First-principles data

K3Ca(AsO4)2 [C2/m] was studied in r²SCAN, where its minimum arsenic–oxygen bond distance d_min equals 1.68 Å, its minimum calcium–oxygen bond distance d_min equals 2.30 Å and its minimum potassium–oxygen bond distance d_min equals 2.59 Å.
TiWCo4 [F-43m] was studied in r²SCAN, where its saturation magnetization equals 1.06 T and its spin polarization at the Fermi level equals -23 %.